[HSE06-D3(BJ)//r²SCAN+rVV10 with a ωB97M-V cluster correction] Si(100)-2×1 with the dangling bond of every dimer atom saturated by one F, etch step (*Si)CF3 + HF(g) → *SiF + CHF3(g) (HF breaking the last C-Si back bond; once the site has reacted with 2 F2; C in place of the reacting Si atom), A_cell = 1.18 nm² (remark: r2SCAN+rVV10 missed its lab check on barriers): reaction barrier measured from the adsorbed initial state = 2.06 eV, saddle-point energy relative to the separated-reactant asymptote = 1.80 eV, overall activation energy (maximum energy rise from any state to any later state, desorption included) = 2.06 eV
[rev-vdW-DF2//r²SCAN+rVV10] low-cristobalite SiO₂(101) carrying 4.9 surface-bound Cl per nm², reaction Cl* + SiMe3(NMe2) → NMe2* + SiMe3Cl (SiMe3(NMe2) = (dimethylamino)trimethylsilane), in-plane cell area 1.63 nm² (remark: r2SCAN+rVV10 missed its lab check on barriers): energy barrier with respect to the adsorbed state = 1.63 eV, ΔE‡ relative to the separated reactants = 1.25 eV